Computed values

| Crystal | Space group | Case | Functional | Remark | Result |
|---|---|---|---|---|---|
| trigonal Cd₂Se₅Sn₄Te | P3m1 | on the lattice of Pb2Sn4Se5Te | DFT (LDA) | - | calculated bandgap energy 0.00 eV |
| tetragonal CaGe₂MnNi | I4̄m2 | - | hybrid DFT (HSE06) | without LO-TO splitting | highest phonon wavenumber at q = 0 (without LO–TO splitting) 259 cm-1 |
| monoclinic Hg₂STe₃Zn₂ | Pm | - | DFT (r2SCAN) | - | atomic volume 29.5 Å³/atom |
| W2TaMo3 | P4mm | on the lattice of Ti2TaMo3 | DFT (r2SCAN) | - | DOS near EF (about ±0.2 eV) 0.467 states/eV per atom; free-carrier plasma energy averaged over all directions 6.914 eV; unscreened plasma energy in the basal plane 7.056 eV; c-axis unscreened plasma energy 6.622 eV; (ρλ)_avg over directions 8.893 10⁻¹⁶ Ω m²; ρλ figure of merit for basal-plane transport 8.727 10⁻¹⁶ Ω m² |
| orthorhombic MnGeO₃ (manganese metagermanate) | Pmma | - | r2SCAN+rVV10 | not the ground state | magnetic moment per atom 0.99 μ_B/atom |
| trigonal S₁₀Sn₃Zr₂ | P3̄m1 | - | DFT (LDA) | - | enthalpy of formation -1.13 eV/atom |
| orthorhombic MnPt₅ | Cmmm | -1% biaxial strain in the (010) plane | SCAN+rVV10 | - | calculated bandgap energy 0.00 eV |
| cubic IrPTe | P2₁3 | - | SOGGA11 | - | conduction-band effective mass 0.53 m0 |
| orthorhombic Ag₄BaCaSi₄ | Cmmm | - | DFT-PBEsol | - | DOS near EF (about ±0.2 eV) 0.316 states/eV per atom; GH 43.43 GPa; E_VRH 111.0 GPa; isotropic Poisson ratio (VRH) 0.278; isotropic aggregate VP 4.823 km/s; polycrystalline transverse sound velocity 2.676 km/s |
| monoclinic AsBi₂PSc₄ | P2/m | +1.8% shear strain between [010] and [001] | DFT (r2SCAN) | - | frequency of the lowest Γ-point optical mode (negative values denote imaginary frequencies) 71.06 cm-1 |
| Ag4SnSb | P4/mmm | +1.5% biaxial strain in the (110) plane | PET-MAD-S 1.6 (machine-learned potential) | - | atomic volume 20.5 Å³/atom |
| rhombohedral Ag₆F₈Sr | R3̄ | -1.5% uniaxial strain along [1-100] | DFT-PBEsol | - | calculated lowest direct band-gap energy E_dir 0.788 eV |
| tetragonal RuTi₂Zn | P4/mmm | -2% uniaxial strain along [001] | DFT-PBEsol | - | DOS near EF (about ±0.2 eV) 0.437 states/eV per atom; mean Fermi velocity ⟨vF⟩ 3.401 10⁵ m/s; elastic strain energy 2.216 meV atom⁻¹; uniaxial stress (+ tensile, − compressive) -2.545 GPa |
| MgPt2Ni | Cmmm | +6.75% shear strain between [010] and [100] | DFT-PBEsol | - | frequency of the lowest Γ-point optical mode (negative values denote imaginary frequencies) 64.33 cm-1 |
| triclinic CuF₆Ge | P1̄ | -1% biaxial strain in the (001) plane | SevenNet-0 (machine-learned potential) | - | frequency of the lowest Γ-point optical mode (negative values denote imaginary frequencies) 82.72 cm-1 |
| cubic HfPdRhSn | F4̄3m | on the lattice of HfRhNiSn | hybrid DFT (HSE06) | - | frequency of the lowest Γ-point optical mode (negative values denote imaginary frequencies) 86.04 cm-1 |
| orthorhombic Ir₂PtZr | Cmmm | - | SCAN+rVV10 | - | DOS near EF (about ±0.4 eV) 0.402 states/eV per atom |
| CdI2-type vanadium diiodide | P3̄m1 | - | HSE06+D3 | - | frequency of the lowest Γ-point optical mode (negative values denote imaginary frequencies) 88.06 cm-1 |
| tetragonal Al₂PtRu | P4/mmm | - | optB88-vdW | doubtful: it includes the strain energy of another functional's geometry | E_mix (ref. RuAl and PtAl, both Pm3̄m) -135.7 meV atom⁻¹ |
| tetragonal B₂GaN₂P | I4̄m2 | -1.2% biaxial strain in the (001) plane | PBEsol+D3 | - | atomic volume 9.4 Å³/atom |
| tetragonal Cd₂La₂NSb₂ | I4/mmm | - | hybrid DFT (HSE06) | without LO-TO splitting | highest phonon wavenumber at q = 0 (without LO–TO splitting) 436 cm-1 |
| orthorhombic B₃Ga₂P₅ | Imm2 | - | DFT (r2SCAN) | - | atomic volume 14.7 Å³/atom |
| monoclinic Ga₂Se₅ | C2/m | - | rVV10 | - | enthalpy of formation -0.36 eV/atom |
| triclinic AgSO₄ (silver(II) sulfate) | P1̄ | +1.5% biaxial strain in the (010) plane | DFT-PBEsol | - | DOS near EF (about ±0.4 eV) 0.312 states/eV per atom; elastic strain energy 0.631 meV atom⁻¹; average in-plane stress (σxx + σyy)/2 (tensile > 0) 0.477 GPa |
| NbFe2In | Fm-3m | +2% biaxial strain in the (110) plane | DFT-PBEsol | - | DOS near EF (about ±0.2 eV) 0.347 states/eV per atom; mean Fermi velocity ⟨vF⟩ 1.685 10⁵ m/s; elastic strain energy 12.28 meV atom⁻¹; average in-plane stress (σxx + σyy)/2 (tensile > 0) 6.733 GPa |
| monoclinic InPS₂Se₂ | C2 | - | vdW-DF-C09 | doubtful: it includes the strain energy of another functional's geometry | enthalpy of formation -0.38 eV/atom |
| tetragonal BrFr₂I₄P | I4mm | - | PBE0 | - | calculated bandgap energy 3.40 eV |
| Co2ZnGe2 | P-3m1 | - | DFT-PBEsol | - | atomic volume 13.1 Å³/atom |
| trigonal BaCo₂O₆ | P3̄1m | - | PET-OMat-S (machine-learned potential) | - | bulk modulus B0 87 GPa |
| monoclinic Al₂Ga₂P₃Sb | C2 | - | BEEF-vdW | without LO-TO splitting | highest phonon wavenumber at q = 0 (without LO–TO splitting) 421 cm-1 |
| YMg5 | P6/mmm | - | r2SCAN+SOC | - | enthalpy of formation -0.01 eV/atom |
| rhombohedral molybdenum disulphide | - | -1% uniaxial strain along [1-100] | HSE06+D3 | - | calculated bandgap energy 1.60 eV |